{"formula": "MgO", "sg": "Fm-3m", "case": "Zr on Mg's site, charge 0, spin 1, about D4h symmetry, nucleus: Mg with 6 O at 2.10 to 2.13 Å, 3.0 Å from the atom with the most spin, mean of 8 alike", "xc": "r2SCAN on HSE06 geometries", "²⁵Mg NQCC [MHz]": 1.28, "atomic spin population (Voronoi partitioning) [electrons]": 0.017}